First-principles data

With r²SCAN+rVV10, we obtain for Bi2 Ir1 Y6 [#189] a g(E_F) of 0.46 per eV per atom.
With r²SCAN+U, we obtain for Cu1 Mg1 O4 Rh1 [#74] a g(E_F) of 0.26 per eV per atom.
Calculations on Mg1 Rh2 Sc3 [#123] with r²SCAN yield a g(E_F) of 0.50 per eV per atom.
With r²SCAN, we obtain for Ni2 Rh1 Te4 [#74] a g(E_F) of 0.52 per eV per atom.
With r²SCAN, we obtain for Cr1 Rh12 Zn3 [#123] a g(E_F) of 0.99 per eV per atom.
With r²SCAN, we obtain for La1 Mg2 Y3 [#123] a g(E_F) of 1.01 per eV per atom.
Calculations on Fe1 Nb2 Pt1 [#123] with r²SCAN yield a g(E_F) of 0.66 per eV per atom.
With r²SCAN, we obtain for ordered Ba0.5Sr0.5PdGa [#164] a g(E_F) of 0.64 per eV per atom.